An H atom (of a hydroxyl; nearest O at 0.971 and 2.20 Å; its O has In at 2.23 Å (which has 6 O), In at 2.26 Å (5 O)) at interstitial H (charge +1; as a hydroxyl; nearest metals In at 2.6 Å, In at 2.6 Å, In at 2.8 Å, Ga at 2.8 Å and Ga at 3.0 Å) in amorphous indium gallium oxide with an atomic In:Ga ratio of 2:1 was studied in HSE06 on r2SCAN geometries (remark: such values missed their lab check, which had only other elements; a learned potential made the glass), where its quadrupole coupling C_Q of ²H equals 0.286 MHz and its field-gradient asymmetry η equals 0.08.
Al on Si's site next to B on Si's site in beta-Si3N4 in P63/m (charge -1, spin 1/2, about Cs symmetry, nucleus: Si with 4 N at 1.73 to 1.74 Å, 3.39 Å from the atom with the most spin, mean of 2 alike) was studied in r2SCAN on HSE06 geometries (remark: the isotropic part lacks core polarization), where its isotropic ²⁹Si hyperfine coupling a equals 3.23 MHz and its axial ²⁹Si hyperfine coupling b (A∥ = a + 2b) equals -0.49 MHz.
Within rev-vdW-DF2, the reaction Rh(hfac)(CO)2* → Rh(CF3C(O)CC(CF3)O)(CO)2* + H* on Rh(111) precovered with 4.5 C2H5 per nm² (1.57 nm² cell, hfac: hexafluoroacetylacetonate) (remark: the barrier may be too high, as the path starts above the reactants' lowest state) is found to have a C-H distance in the transition state (breaking bond) of 1.50 Å, a magnitude of the transition state's imaginary frequency (rigid slab) of 801 cm-1, a net Bader charge on the adsorbate in the transition state of -1.08 e and a zero-point correction to the forward barrier of -0.23 eV.
The band of the rock of CH3 bonded to Mo and Si (mixed with the rock of CH3 bonded to Si; the highest in wavenumber of 3 such; one mode per cell) at the reacting site before the step Cl* + SiMe3* → SiMe3Cl (earlier: SiMe3Cl dissociates at its bond to Cl) on pristine Mo(110) slab (1.1 nm² cell) was studied in r2SCAN+rVV10 (remark: such values missed their lab check in r2SCAN+rVV10), where its harmonic wavenumber equals 849 cm-1 and its harmonic wavenumber with D in place of H equals 685 cm-1.
Within PBEsol on rescaled r2SCAN geometries, a freestanding 0.8-nm-thick (100)-oriented thin film of AuAl₂ in Fm-3m (5 atomic layers, both faces Al-terminated, 300 K, current along [011]) (remark: not checked against measurements) is found to have a ballistic conductance per width (Fermi level shifted by -0.2 eV) of 8.98 G₀/nm, a ballistic conductance per width (Fermi level shifted by -0.1 eV) of 9.96 G₀/nm, a ballistic conductance per width (Fermi level shifted by +0.1 eV) of 9.86 G₀/nm and a ballistic conductance per width (Fermi level shifted by +0.2 eV) of 9.48 G₀/nm.
The reaction Hf* + 4 F* + 2 C2H6(g) → Hf vacancy + HfF2(C2H5)2(g) + 2 HF(g) at a top Hf atom (originally bonded to 6 F) on HfF₄ (-111) (1.78 nm² cell) was studied in HSE06-D3(BJ)//r2SCAN+rVV10 (remark: r2SCAN+rVV10 missed its lab check on which materials etch), where its overall reaction energy per atom removed equals 7.42 eV.
Within LAK on r2SCAN geometries, an H atom (neighbours In at 1.88 Å (which has 5 O), In at 2.20 Å (5 O); nearest O at 2.76 and 2.79 Å) at an O vacancy holding one H (charge -1; as H on metal; the missing O was bonded to 2 In, 1 Ga and 1 Zn; nearest metals In at 2.0 Å, In at 2.2 Å, Zn at 2.5 Å, Ga at 3.0 Å and Zn at 3.1 Å) in amorphous multicomponent oxide with In, Ga and Zn cations in a mole ratio of 2:1:3 (remark: such values missed their lab check, which had only other elements; a learned potential made the glass; metals trap two of the electrons, and in HSE06 such forms are almost never as stable as charge +1) is found to have a quadrupole coupling C_Q of ²H of 0.048 MHz and a field-gradient asymmetry η of 0.07.
the process that consumes RhCl(CO)₂(g) and 2 Al(CH₃)₃(g) to deposit RhAl(s) and evolve Al(CH₃)₂Cl(g), 2 CO(g) and 4 CH₃(g) was studied in ωB97M-V with measured sublimation enthalpies and rev-vdW-DF2's formation energy of the solid (remark: this method missed its lab check), where its reaction enthalpy at 298 K equals 2.95 eV.
Within ωB97M-V/SMD//B3LYP-D4, the first transition state in the aqueous cleavage of the Ge-S bond of Ge(OH)3-SGeH3 (a cluster model of sulfur-passivated germanium) by HF (3 further explicit waters, etchant at 1 mol/L, associative path; at this point: Ge-F forms and H transfer) is found to have a Ge-S Wiberg bond order (bond to the leaving group) of 0.92, an intrinsic atomic orbital charge on the central Ge of 1.52 e, an intrinsic atomic orbital charge on the leaving S of -0.45 e and a Ge-F Wiberg bond order (forming bond) of 0.14.
Within HSE06 on r2SCAN+rVV10 geometries, lutetium-doped HfO₂ in the polar Pca2_1 phase, Lu on 6.25% of cation sites with compensating V_O on 1.56% of O sites (clamped to the polar phase's (111) plane at 0% biaxial strain, in its own lowest orientation, one quasi-random Hf30Lu2O63 cell) (remark: not checked against measurements) is found to have a highest filled level relative to the polar Pca21 film's (aligned at the anions) of 0.00 eV and a lowest empty level relative to the polar Pca21 film's (aligned at the anions) of 0.00 eV.
Within HSE06//r2SCAN+rVV10, the reaction H(surface) + HCl(g) → Cl(surface) + H2(g) on H-passivated 4H-SiC(000-1), one H per surface C, after H→Cl exchange of 9.2 atoms per nm² (0.98 nm² cell) (remark: r2SCAN+rVV10 missed its lab check on metals; a rebuilt layer, which a real surface needn't reach; on the hexagonally stacked one of this polytype's two terraces) is found to have a mean reaction energy (from zero up to this coverage) of 1.24 eV and a mean reaction energy (from 6.1 per nm² up to this coverage) of 1.31 eV.
the Ge–O bond-breaking reaction in aqueous HF₂⁻ etching of SiGe oxide, modeled by the Ge(OH)₃-OSiH₃ cluster (4 further explicit waters, etchant at 1 mol/L, associative path) was studied in ωB97M-V/C-PCM//B3LYP-D4 (remark: this method missed its lab check), where its Gibbs energy barrier at 25 °C (largest rise from the reactants or any minimum reached first) equals 30.6 kJ/mol and its log10 of the Eyring rate per bond in s⁻¹ (25 °C, 1 mol/L of etchant) equals 7.4.
Within PBEsol ΔSCF on r2SCAN+rVV10 geometries, a surface Zn atom (bonded to 2 O, and to 2 Cl of the adsorbate; 1.3 Å above the adsorbate-free surface's top heavy atom) beside the adsorbed product of the step TiCl3* → TiCl2* + Cl* (earlier: TiCl4 dissociates at its bond to Cl) on clean (10-10) surface of wurtzite ZnO (coverage 0.75 per nm²) (remark: its lab check passed, but had no case like this; the product may have lower forms) is found to have a core-level Zn 2p3/2 binding-energy shift (relative to the substrate's own line) of 1.60 eV.
A freestanding 2.35-nm-thick (112)-oriented thin film of Al₃Hf in I4/mmm (D022 structure, 10 atomic layers, 300 K, current along [11-1]) was studied in PBEsol on rescaled r2SCAN geometries (remark: not checked against measurements), where its ballistic conductance per width equals 10.3 G₀/nm, its ballistic conductance per cross-sectional area equals 0.340 ×10¹⁵ S/m², its ratio to the bulk's ballistic conductance per area equals 0.701 and its ratio to the bulk's conductivity (at the same constant relaxation time) equals 0.419.
A defect pair of a Si atom occupying a Hf lattice site and a Ta atom occupying a Hf lattice site in ordered Hf₀.₅Zr₀.₅O₂ in Pc (an ordered alloy, in its lowest form at each charge) was studied in DFT-r2SCAN (remark: not checked against measurements), where its lowest principal value of the elastic dipole (positive if it expands the crystal) (charge +1, Fermi level at the valence band top) equals -14.1 eV, its middle principal value of the elastic dipole (positive if it expands the crystal) (charge +1, Fermi level at the valence band top) equals -2.4 eV and its highest principal value of the elastic dipole (positive if it expands the crystal) (charge +1, Fermi level at the valence band top) equals 8.0 eV.
A defect pair of Co at a substitutional site and a monovacancy in alpha-Ta (in the lowest form on its migration path) was studied in RPBE (remark: the same calculation in PBEsol missed its lab check), where its relaxation volume equals -16.6 Å³.
the reaction SiH3CH3* → SiH2CH3* + H* on Ru/Si-terminated CsCl-type RuSi(110) precovered with 14.4 Si per nm² (0.97 nm² cell) was studied in RPBE//rev-vdW-DF2 (remark: it binds differently on the clean surface), where its energy of the transition state less that on the clean surface, both relative to the gas equals 1.60 eV.
Within DFT-r2SCAN, Pt at the Ru/TiN coincidence phase boundary, (0001) plane of Ru against the Ti-terminated (111) plane of TiN (most stable site, one solute atom per 1.01 nm², matched at 16:13 surface cells, rotated by 13.9°, TiN strained by 0.3% and 0.3%) (remark: an idealized interface, with no sites tried inside the TiN) is found to have a shortest Pt-Ru distance from the solute of 2.67 Å, a shortest Pt-Ti distance from the solute of 2.75 Å, a shortest Pt-N distance from the solute of 3.32 Å, a Bader charge of the Pt solute of -1.01 e, a Hirshfeld magnetic moment of the Pt solute of 0.00 μB and a Voronoi volume of the Pt solute of 14.4 Å³.
Within r2SCAN on HSE06 geometries, a defect pair of a Ga atom occupying an Al lattice site and a N monovacancy in w-AlN (charge 0, spin 1/2, about C1 symmetry, nucleus: Ga with 3 N at 1.97 to 2.00 Å, part of the defect and with the most spin) (remark: the sign means little, as η is near 1) is found to have a quadrupole coupling eQVzz/h of ⁶⁹Ga of 9.66 MHz.
Within LC-ωPBE-D3(BJ)/SMD//B3LYP-D4 with no outer waters, the aqueous conversion of [Ba(OH)(H2O)7]⁺ (dodecahedral, singlet) to [Ba(OH)(H2O)6]⁺ (pentagonal bipyramidal, singlet) (balanced by liquid water) (remark: not checked against measurements) is found to have a standard Gibbs energy change at 25 °C of 7.6 kJ/mol.
Within DFT-r2SCAN, an ordered substitutional alloy with Y occupying 1/8 of the In sites in InP in F-43m (neutral In7YP8 cell of symmetry F-43m) (remark: good to about 1 Å³) is found to have a volume change per Y atom (from the pure host) of 11.9 Å³.
B on W's site in amorphous W39Si23N38 (mean over sites) was studied in PBEsol on r2SCAN geometries (remark: not checked against measurements; a learned potential made the glass; sites were chosen for an easy hop of the host's atom), where its barrier to hop into a neighbouring W vacancy equals 1.10 eV.
Within r2SCAN with a full core hole, an O atom (neighbours Zn at 1.95 Å (which has 4 O), In at 2.16 Å (5 O), In at 2.17 Å (6 O), In at 2.47 Å (5 O)) in amorphous In-Zn oxide (In:Zn = 5:1) (defect-free, quenched sample 5, 1 eV broadening, energy scale calibrated to ZnO's measured peak) (remark: not checked against measurements; a learned potential made the glass) is found to have a peak cross-section of the O K-edge absorption (1st of 3 peaks) of 1.43 Mb, a peak cross-section of the O K-edge absorption (2nd of 3 peaks) of 0.70 Mb and a peak cross-section of the O K-edge absorption (3rd of 3 peaks) of 0.46 Mb.
Within HSE06 ΔSCF on r2SCAN+rVV10 geometries, a surface Hf atom (bonded to 6 O, and to N of the adsorbate; 1.5 Å below the adsorbate-free surface's top heavy atom) beside the adsorbed product of the step O-H* + Ta(NMe2)5 → O-Ta(NMe2)4* + HNMe2 on amorphous HfO₂ surface at a coverage of 6.7 OH per nm² (coverage 0.84 per nm²) (remark: its lab check passed, but had no case like this; one small patch, and a learned potential made the glass; the product may have lower forms; less sure for a transition metal in a compound) is found to have a core-level Hf 4f7/2 binding-energy shift (relative to the substrate's own line) of 0.56 eV.